Crystal & Symmetry & System & Functional & Remark & Result \\
\hline
4H-SiC & - & defect pair of scandium on the silicon site and a carbon self-interstitial, Si k-site, spin moment 1 μB at q = 0, 0 μB at q = -1, not the ground-state structure at q = -1 but a metastable one & HSE06 + one-dimensional multiphonon theory & from an extrapolated curve; other routes probably dominate; such values missed their lab check badly, and real capture can be far faster & hole capture cross-section σ_p at 300 K via direct multiphonon emission, defect charge q = -1 before capture 2.2e-20 cm²; hole capture cross-section σ_p at 150 K via direct multiphonon emission, defect charge q = -1 before capture 1.8e-20 cm²; hole capture cross-section σ_p at 450 K via direct multiphonon emission, defect charge q = -1 before capture 5.4e-20 cm²; hole trapping coefficient at 300 K via direct multiphonon emission, trap charge state -1 prior to capture 2e-13 cm³/s; local Arrhenius activation energy of the cross-section for capturing a hole at charge -1, near 300 K 0.04 eV \\
alpha-quartz SiO2 & P3221, trigonal & defect pair of aluminum on the silicon site and an interstitial hydrogen atom, μ_tot(q = -1) = 1 μB, μ_tot(q = -2) = 0 μB & HSE06 + one-dimensional multiphonon theory & one charge is never the lowest (negative U); the pair isn't bound at some charges; one vibration describes it poorly; the repulsion is overstated; depends on where the coupling is taken; such values missed their lab check badly, and real capture can be far faster & direct multiphonon electron capture cross-section at 300 K, charge state -1 2.5e-19 cm²; direct multiphonon electron capture cross-section at 150 K, charge state -1 2.8e-21 cm²; direct multiphonon electron capture cross-section at 450 K, charge state -1 2.5e-18 cm²; C_n (300 K, direct multiphonon capture, defect charge q = -1 before capture) 4.2e-12 cm³/s; E_σ for electron capture near 300 K, initial charge state q = -1 0.16 eV \\
ferroelectric orthorhombic HfO2 & - & silicon on the hafnium site, μ_tot(q = +1) = 1 μB, μ_tot(q = 0) = 0 μB & HSE06 + one-dimensional multiphonon theory & from an extrapolated curve; near or past the s-wave limit, so it only shows fast capture; such values missed their lab check badly, and real capture can be far faster & hole capture cross-section σ_p at 300 K via direct multiphonon emission, defect charge q = 0 before capture 4.9e-15 cm²; hole capture cross-section σ_p at 450 K via direct multiphonon emission, defect charge q = 0 before capture 5.6e-15 cm²; hole trapping coefficient at 300 K via direct multiphonon emission, trap charge state 0 prior to capture 3.1e-08 cm³/s; local Arrhenius activation energy of the cross-section for capturing a hole at charge 0, near 300 K 0.01 eV \\
monoclinic ZrO2 & - & carbon on the oxygen site, on O bonded to 3 Zr at 2.09 Å on average, magnetization 2 μB per cell at charge +2 and 1 μB per cell at charge +1, not the lowest-energy form at charge +2 & DD-r²SCAN + one-dimensional multiphonon theory with HSE06 coupling & one charge is never the lowest (negative U); other routes probably dominate; such values missed their lab check badly, and real capture can be far faster & direct multiphonon electron capture cross-section at 300 K, charge state +2 2.7e-22 cm² \\
α-Al2O3 & R-3c & Nb on Al's site, net spin 2 μB at charge 0 and 3 μB at charge -1 & HISS + one-dimensional multiphonon theory with HSE06 coupling & such values missed their lab check badly, and real capture can be far faster & direct multiphonon electron capture cross-section at 300 K, charge state 0 1.3e-18 cm² \\